KRhSe2 (space group R3m); revTPSS (remark: doubtful: it includes the strain energy of another functional's geometry); formation energy per atom: -0.7 eV atom⁻¹
Sr2Sc2O5 (space group C2/m), neutral O vacancy (3-fold site), 36-atom cell, from the pure elements; r2SCAN meta-GGA; formation enthalpy: 6.9 eV
Sc2CoAl4Ge2 (space group I4/mmm), (100) surface, 8.0 Å film; DFT-LDA (remark: doubtful: it includes the strain energy of another functional's geometry); γ_surf: 1.7 J/m²
wurtzite InAs (space group P63mc), Pd substituting for In, 25% Pd; WC; computed highest occupied to lowest unoccupied eigenvalue gap: 0.000 eV
Sc4Rh2PdZn (space group No. 166), neutral missing Zn atom (VZn), 32-site supercell, all Δμ = 0 relative to the elemental phases; DFT (PBEsol); formation enthalpy: 0.8 eV
Ti2InN (space group No. 194); DFT (PBEsol); unit-cell parameter a: 3.052 Å; length of lattice vector c: 13.89 Å; vs expt.: a = 3.07, c = 13.97 Å (hexagonal)
CsKPdH6 (space group No. 216); r2SCAN meta-GGA; computed VBM–CBM gap: 3.8 eV
YbCu2Si2 (space group No. 139), (100)-oriented surface, 7.8 Å thick film; DFT-LDA; work function: 4.4 eV
Cr2ZnC (space group No. 166), (11-20)-oriented surface, 4.2 Å thick film; DFT (PBEsol); γ_surf: 2.9 J/m²
Nb2Rh (space group No. 140), (100)-oriented surface, 12.4 Å thick film; r2SCAN meta-GGA; average nearest-neighbour interatomic distance: 2.624 Å; slab thickness between the outermost nuclei: 10.63 Å; minimum interatomic distance: 2.553 Å
CoCr2Se4 (space group No. 12), (001)-oriented surface, 10.9 Å thick film; DFT (PBEsol); slab thickness between the outermost nuclei: 9.671 Å
hexagonal indium mononitride, Rh dopant on an In site (RhIn), 1 of 18 replaced; OFR2 (remark: doubtful: it includes the strain energy of another functional's geometry); ΔE_sub: 3.2 eV
Y2TeSe (space group No. 194); DFT (PBEsol); volume per atom: 25 Å³/atom
Pd12CuIn3 (space group P4/mmm), Ag substituting for Pd (site 1 of 5), 1 in 24; rVV10; DOS near EF (about ±0.4 eV): 0.805 states/eV per atom
KRhTe2 (space group No. 164), (10-10)-oriented surface, 14.1 Å thick film; HSE03+SOC (remark: doubtful: it includes the strain energy of another functional's geometry); γ_surf: 0.4 J/m²
SrNiCu2 (space group No. 160); rVV10 (remark: doubtful: it includes the strain energy of another functional's geometry); formation energy per atom: -0.1 eV atom⁻¹
Sr6Hf6HO17 (space group No. 97); BEEF-vdW (remark: doubtful: the moment doesn't fit the electron count, so bands are partly filled on this k-mesh); largest atomic spin magnetic moment: 0.121 Bohr magnetons
Nb7Mo (space group No. 123), neutral missing Nb atom (VNb) (site 3 of 4), supercell of 32 atoms; DFT (PBEsol); DOS near EF (about ±0.4 eV): 1.183 states/eV per atom
Mo2W2ReS9Te (space group No. 8); r2SCAN+D3(BJ); computed VBM–CBM gap: 0.0 eV
RbHS (rubidium bisulfide) (space group No. 11), (010)-oriented surface, 15.1 Å thick film; DFT (PBEsol); computed VBM–CBM gap: 3.0 eV
NbCo6Al5 (space group No. 65), (010)-oriented surface, 6.1 Å thick film; r2SCAN meta-GGA (remark: doubtful: it includes the strain energy of another functional's geometry); γ_surf: 2.1 J/m²
Ba2Cd2Sb3 (space group No. 12); DFT (PBEsol) (remark: doubtful: it relaxed to a cell whose proportions differ from the given one's by over 8%); DOS near EF (about ±0.4 eV): 0.080 states/eV per atom
BaSrTl4S4 (space group P2/m); r2SCAN+rVV10; mean nearest-neighbour (NN) distance of barium for a coordination number of 6: 3.108 Å; mean nearest-neighbour (NN) distance of strontium for a coordination number of 6: 3.015 Å
B2PSb (space group No. 160), (11-20)-oriented surface, 10.4 Å thick film; HLE16; computed Eg (direct): 1.115 eV
MgZnSnO4 (space group No. 74); SevenNet-0 (machine-learned potential); formation energy per atom: -1.9 eV atom⁻¹
BaMgSnAs2 (space group No. 36); DFT (PBEsol); formation energy per atom: -0.7 eV atom⁻¹
Cu3AuLi16 (space group No. 87); HSEsol+SOC; computed VBM–CBM gap: 0.0 eV
Rb2VSe5 (space group No. 5); HSE06 hybrid DFT (remark: not the ground state); formation energy per atom: -0.9 eV atom⁻¹
MgIr8 (space group I4/mmm), (110) surface, 11.5 Å film; SevenNet-0 (machine-learned potential); γ_surf: 2.7 J/m²
Hg2ZnS3 (space group No. 36), (100)-oriented surface, 12.1 Å thick film; HSE06 hybrid DFT; IP: 6.3 eV
Sc2CuGe2 (space group No. 12); r2SCAN meta-GGA; DOS near EF (about ±0.2 eV): 0.579 states/eV per atom
MgZn2Te3 (space group No. 9), (010)-oriented surface, 19.8 Å thick film; r2SCAN meta-GGA; γ_surf: 0.4 J/m²